Calculated properties

The initial uptake of (benzene)(1,3-cyclohexadiene)ruthenium with no inhibitor on clean Ru(0001) versus OH/NH-terminated β-Si$_3$N$_4$(0001) (6.0 and 6.0 nm⁻², respectively) (precursor at 10 Pa) was studied in transition-state theory on optB88-vdW//r2SCAN+rVV10 (no better than guessing on published processes) (remark: r2SCAN+rVV10 missed its lab check on sticking probabilities; first steps on ideal surfaces, not a film's selectivity; the limits are for a further step that takes 1 s or no time; the slab has a lower form; this approach missed its lab check on selectivity; uptake on Ru(0001) may be too high; uptake on hydroxylated Si3N4 may be too low), where its lower-bound log₁₀ uptake-rate ratio, Ru(0001)/hydroxylated Si$_3$N$_4$, at 150 °C equals 5.5, its lower-bound log₁₀ uptake-rate ratio, Ru(0001)/hydroxylated Si$_3$N$_4$, at 250 °C equals 5.5, its lower-bound log₁₀ uptake-rate ratio, Ru(0001)/hydroxylated Si$_3$N$_4$, at 350 °C equals 5.5, its upper-bound log₁₀ uptake-rate ratio, Ru(0001)/hydroxylated Si$_3$N$_4$, at 150 °C equals 16.8, its upper-bound log₁₀ uptake-rate ratio, Ru(0001)/hydroxylated Si$_3$N$_4$, at 250 °C equals 17.2 and its upper-bound log₁₀ uptake-rate ratio, Ru(0001)/hydroxylated Si$_3$N$_4$, at 350 °C equals 17.5.